Calculated properties

r2SCAN gives an O atom (neighbours Zn at 1.91 Å (which has 3 O), Zn at 1.96 Å (5 O), In at 2.08 Å (4 O); 2.77 Å from the defect) at an O vacancy (charge 0; the missing O was bonded to 1 In, 1 Ga and 2 Zn; nearest metals Ga at 1.7 Å, Zn at 1.7 Å, Zn at 1.9 Å, In at 2.8 Å and Ga at 3.5 Å) in non-crystalline In–Ga–Zn oxide with [In]:[Ga]:[Zn] = 1:3:6 (remark: such values missed their lab check; a learned potential made the glass) a ¹⁷O quadrupole coupling constant (C_Q) of 5.76 MHz and a quadrupolar asymmetry of 0.30.
ωB97M-V//r2SCAN+rVV10 gives tricarbonyl(trimethylenemethane)ruthenium adsorbed on a full inhibitor layer of tris(dimethylamino)(methyl)silane (bound by SiMe(NMe2)3 + H* → SiC5H15N2* + C2H7N; 1.4 per nm²) on amorphous SiO2 with 4.1 OH per nm² (1.45 nm² cell) (remark: not checked against measurements; one patch of a glass that a learned potential made; the slab has a lower form) a molecular adsorption energy, E(surface + molecule) − E(surface) − E(molecule) of -0.69 eV.
r2SCAN+rVV10 gives (benzene)(1,3-cyclohexadiene)ruthenium adsorbed on bare β-Mo2N(001) (associative (non-dissociative) adsorption at 0.69 nm⁻²) (remark: partly dissociated, with a bond stretched by over 18%; the surface is metastable, as it has a lower form) a shortest bond from adsorbate Ru to surface Mo of 2.68 Å, a shortest bond from adsorbate C to surface Mo of 2.26 Å, a shortest bond from adsorbate H to surface Mo of 2.04 Å, a largest change in ruthenium-carbon bond length on adsorption of 2.774 Å, a largest C-C bond length change, adsorbed minus free molecule of 0.073 Å and a largest change in carbon-hydrogen bond length on adsorption of 0.056 Å.
r2SCAN gives the carbon–carbon complex (C_O–C_Al) in α-Al2O3 (space group R-3c) (charge -3, C1 symmetry, atom: one of the defect's two C, with 1 C and 3 Al as neighbours) a highest local vibrational mode (LVM) frequency with only this atom allowed to move of 1426 1/cm, a middle principal Einstein frequency of the atom with the rest of the lattice held fixed of 638 1/cm and an Einstein wavenumber along the softest principal axis (all other atoms fixed) of 533 1/cm.